Al1 Sc1 (Cmcm, no. 63); DFT-PBE; computed VBM–CBM gap 0.00 eV
Sr3MoO6 (P21/c), start: r²SCAN; GW (G0W0 from r2SCAN); computed VBM–CBM gap 4.13 eV
CuAu-type NbIr; DFT-r2SCAN; ρ 14.95 g/cm³; energy above the convex hull of competing phases -5 meV per atom; cohesive energy of the solid 7.37 eV atom⁻¹; density of states at the Fermi level 0.75 per eV per atom; vs measured: density 15.2 g/cm³ (L1_0)
Cs2NaGaH6 (Fm-3m); DFT-r2SCAN; mean atomic volume 15.8 Å^3/atom
Pt3Te4 (P-3m1); r2SCAN+rVV10; ρ 10.52 g/cm³; energy above the convex hull of competing phases 24 meV per atom; cohesive energy of the solid 4.44 eV atom⁻¹; density of states at the Fermi level 0.30 per eV per atom
AsF3 (Pnma); r2SCAN+D4; formation energy -2.28 eV atom⁻¹
Bi1 Cs1 Se2 (R-3m, no. 166); r2SCAN+rVV10; mean atomic volume 33.5 Å^3/atom
Co1 P1 Y1 (I4₁md, no. 109), NM calculation; DFT-r2SCAN; formation energy -1.08 eV atom⁻¹
B2 Rh3 U1 (P6/mmm, no. 191); DFT-PBE; formation energy -0.53 eV atom⁻¹
Fe2 Mn4 O7 Zn1 (P-1, no. 2); r2SCAN+U; computed minimum vertical gap between the valence and conduction bands 1.63 eV
Hf2 La1 Zn9 (R-3m, no. 166); DFT-r2SCAN; ρ 8.91 g/cm³; energy above the convex hull of competing phases 10 meV per atom; cohesive energy of the solid 2.80 eV atom⁻¹; density of states at the Fermi level 0.48 per eV per atom
As4 Co1 Ni3 (P6₃/mmc, no. 194); DFT-r2SCAN; mean atomic volume 13.9 Å^3/atom